Simulation summary

- gaseous NiF(dmap), name: (1-dimethylamino-2-propoxo)fluoronickel: PBE0-D3(BJ)//ωB97X-D3(BJ) (remark: the singlet is spin-contaminated, so the true gap may differ much) E(singlet) − E(triplet) 0.40 eV
- gaseous RhMeCl2, name: dichloro(methyl)rhodium: ωB97M-V//ωB97X-D3(BJ) (remark: a ground state's spin is unsure) E(singlet) − E(triplet) 0.07 eV